First-principles data

Crystal; Theory; Remark; Result
Co3Mn/a-ZrO2 gate stack; r2SCAN with HSE06 band edges; "a learned potential made the glass; doubtful"; p-type Schottky barrier 3.566 eV
a-Ga2Sn2O7 gate dielectric on 4H-SiC; r2SCAN with hybrid band edges; a learned potential made the glass; valence band offset (barrier for holes) 2.093 eV
a-Sc0.5Y0.5O1.09N0.27 gate dielectric on GaN; r2SCAN with hybrid band edges; a learned potential made the glass; valence band offset (barrier for holes) -0.096 eV
crystalline NbTiC2/a-HfO2 gate stack, with 2 O/nm² at the interface; r2SCAN with HSE06 band edges; "a learned potential made the glass; doubtful"; p-type Schottky barrier 2.508 eV
largely disordered PtY/a-ZrO2 gate stack, with 2 O/nm² at the interface; r2SCAN with HSE06 band edges; "a learned potential made the glass; doubtful"; p-type Schottky barrier 4.286 eV
crystalline TaTi on amorphous Al2O3 with 4.5 O/nm² between them; r2SCAN with HSE06 band edges; "a learned potential made the glass; doubtful"; p-type Schottky barrier 4.389 eV
a-B2Si2O7 gate dielectric on 4H-SiC; r2SCAN with hybrid band edges; a learned potential made the glass; valence band offset (barrier for holes) 3.477 eV
a-P0.7Al0.3O1.89N0.21 gate dielectric on GaN; r2SCAN with hybrid band edges; a learned potential made the glass; valence band offset (barrier for holes) 1.179 eV